Simulation summary

Compound	Symmetry	Theory	Density of states within about 0.4 eV of the Fermi energy [states/eV per atom]
hexagonal Zr₅Ge₃	P6₃/mcm	PBEsol	0.536